Calculated properties

Calculations on Ti$_{4}$FeCo$_{5}$Ga$_{2}$ (space group Amm2) with DFT (PBEsol) (remark: doubtful: it includes the strain energy of another functional's geometry) yield an E$_{mix}$ (ref. Ti$_{2}$Fe$_{3}$Ga and Ti$_{2}$Co$_{3}$Ga, both P63/mmc) of 9.145 meV per atom.